Computed values

compound	case	theory	remark	result
anatase cell of 8 TiO2 units with lanthanum replacing 2 of the titanium atoms and 2 H in the interstices	stress-free P-1 cell, most stable atomic arrangement found, axes from the ideal anatase unit cell (a ≤ b)	PBEsol	the same calculation in PBEsol on the r2SCAN+rVV10 structure missed its lab check; the anatase cell is partly reconstructed	optical permittivity along a 5.51; optical permittivity along b 5.13; optical permittivity along c 4.90
Si–Ge bond cleavage in Si(GeH3)F2-GeH3 (a cluster model of SiGe) by F⁻ in aqueous solution	3 added explicit waters, c(etchant) = 1 mol/L, along the associative path	ωB97M-V/C-PCM//B3LYP-D4	this method missed its lab check	Gibbs energy of the product complex relative to the separated reactants (25 °C) -119.4 kJ/mol